We ran PBE0-D3(BJ) on gaseous AlMe2Cl(OMe2) and found that its dipole moment μ is 5.06 D, its energy of the highest-lying occupied molecular orbital is -7.19 eV, its computed E_LUMO − E_HOMO is 6.75 eV, its zero-point vibrational energy (ZPVE) is 408.7 kJ mol⁻¹, its standard entropy S° at 298 K is 444 J/(mol K) and its harmonic vibrational frequency of the most intense IR band is 729 cm⁻¹.